crystal	space group	system	theory	remark	result
gaseous BMe2Cl	-	name: chlorodimethylborane	PBE0-D3(BJ)//ωB97X-D3(BJ)	not checked against measurements; the ion is at best metastable	adiabatic electron affinity -0.31 eV; anion vertical detachment energy 0.50 eV
Ni(CH2CHCH2) adsorbed on Al/Ni-terminated NiAl(110) precovered with 12.8 Al per nm²	-	0.94 nm² cell	rev-vdW-DF2	this method missed its lab check on clean surfaces; it binds differently on the clean surface	change in adsorption energy from the clean surface (positive if weaker) -1.40 eV
Cl substituting for Si at the coincidence interface of tetragonal WSi2(110) with Ta-terminated WC-type TaN(0001)	-	one solute atom per 0.71 nm², matched at 4:9 surface cells, rotated by 0.2°, TaN strained by 3.1% and 2.3%	RPBE	the same calculation in r2SCAN missed its lab check; an idealized interface, with no sites tried inside the TaN; the conductor would break within itself first	Rice-Wang change in the work of separation per solute atom (negative if embrittling) (solute on the WSi2 fracture surface) -3.91 eV
amorphous Ga2O3	-	O atom (bonded to 3 Ga; 3.23 Å from the defect) at an O vacancy (charge 0; the missing O was bonded to 3 Ga; nearest metals Ga at 1.5 Å, Ga at 1.6 Å, Ga at 2.2 Å, Ga at 3.4 Å and Ga at 3.5 Å)	DFT-r2SCAN	not checked against measurements; a learned potential made the glass; with the core hole its sign may differ	initial-state O 1s binding-energy shift (relative to its element's mean in the defect-free film) 0.05 eV; initial-state O 1s binding-energy shift (relative to the same atom without the defect) -0.23 eV
gaseous AlCl2(StBu)⁻	-	doublet, anion of: (tert-butanethiolato)dichloroaluminium	ωB97X-D3(BJ)	-	Hirshfeld charge on the Al atom 0.10 e; least positive Hirshfeld charge on one Cl atom -0.36 e; most positive Hirshfeld charge on one Cl atom -0.34 e; Hirshfeld charge on the tert-butanethiolato ligand -0.40 e; Hirshfeld spin population on the Al atom 0.71; lowest Hirshfeld spin population on one Cl atom 0.07
the gas-phase dissociative electron attachment e⁻ + Si(iPr)3 → Si(iPr)2 + iPr⁻	-	-	ωB97M-V//ωB97X-D3(BJ)	not checked against measurements	thermochemical threshold energy at 0 K 2.52 eV
bare Si(100), with buckled dimers (p(2×2))	-	C atom (in C9H24HfN3; bonded to 2 H, N and C; one of 3 alike) of the adsorbed product of the step Hf(NEtMe)4 → Hf(NEtMe)3* + NEtMe*, coverage 0.85 per nm²	r2SCAN ΔSCF on r2SCAN+rVV10 geometries	its lab check passed, but had no case like this; the product may have lower forms	core-level C 1s binding energy (from the vacuum level of the adsorbate-free surface, calibrated to one measured line) 290.98 eV
interstitial H in a stack of amorphous HfO2 and amorphous SiO2 between TiN(001) electrodes with 1.7 more O per nm²	-	10.9 Å from the electrode's outer plane at interface 1 (with the amorphous HfO2) and 1.4 Å from the boundary between the oxides, in the amorphous HfO2, 8.6×10¹³ per cm²	DFT-HSE06	one site in one model; includes a wider rearrangement of the stack; only one void was searched; not checked against measurements	formation energy at the electrode's Fermi level (against H2 molecules) 0.61 eV
tetragonal diplatinum silicide	I4/mmm	O_{i}	RPBE + defect scattering theory	not checked against measurements; spin-orbit coupling would change it	residual resistivity in the dilute limit (averaged over directions) 14.6 μΩ cm per at.%
bare ruthenium(0001)	-	reaction BuCCH → C6H9* + H* (by C-H scission; BuCCH = 1-hexyne), 1.01 nm² cell	r2SCAN+rVV10	-	Bader charge of the reacting C atom at the transition state -0.52 e; Bader charge of the reacting H atom at the transition state -0.03 e
non-crystalline In–Ga–Zn oxide with [In]:[Ga]:[Zn] = 1:1:2	-	O atom (bonded to 1 In and 2 Ga; 2.92 Å from the defect) at an O vacancy (charge 0; the missing O was bonded to 1 Ga and 2 Zn; nearest metals Ga at 1.5 Å, Zn at 1.6 Å, Zn at 2.0 Å, Zn at 3.5 Å and Zn at 3.6 Å)	DFT-r2SCAN	such values missed their lab check; a learned potential made the glass	quadrupole coupling C_Q of ¹⁷O 6.06 MHz; field-gradient asymmetry η 0.42
gaseous BI	-	name: boron monoiodide	CCSD(T)//ωB97X-D3(BJ)	not checked against measurements	vertical electron affinity 0.32 eV; adiabatic electron affinity 0.55 eV; anion vertical detachment energy 0.76 eV
single-layer In2S3 with an α-In2Se3-type structure	-	at -4% biaxial strain, in a form that is polar, but stacked as AbBaC, on the polar form's lattice	DFT-PBEsol	not checked against measurements	energy relative to the polar form 12.26 meV per 5-atom cell
zinc-blende carborundum	-	nearest-neighbor V_{Si}–H_{i} pair, 3C polytype, charge 0, spin 3/2, about C3v symmetry, nucleus: H with 1 C at 1.10 Å, part of the defect, 2.54 Å from the atom with the most spin	r2SCAN on HSE06 geometries	a state with opposed spins is lower; not HSE06's ground state	isotropic ¹H hyperfine coupling a 5.86 MHz; axial ¹H hyperfine coupling b (A∥ = a + 2b) 2.90 MHz; net spin on the atom (in its Voronoi cell) 0.089 electrons
CHCC adsorbed on Al/Sc-terminated Al3Sc(111)	-	-	rev-vdW-DF2	this method missed its lab check	formation energy (against CH4(g) and H2(g)) 4.19 eV
amorphous In-Zn oxide (In:Zn = 1:2)	-	Zn atom (neighbours O at 1.92, 1.93 and 1.98 Å; nearest metal Zn at 2.72 Å; 2.02 Å from the defect) at an O vacancy (charge +1; the missing O was bonded to 4 Zn; nearest metals Zn at 1.9 Å, Zn at 1.9 Å, Zn at 2.0 Å, Zn at 2.4 Å and Zn at 3.4 Å)	HSE06 on r2SCAN geometries	a learned potential made the glass; it may ionize in a larger cell; this form is never the stable one in HSE06	net s spin on the atom (in its PAW sphere) 0.031 electrons; net p spin on the atom (in its PAW sphere) 0.034 electrons; net d spin on the atom (in its PAW sphere) 0.007 electrons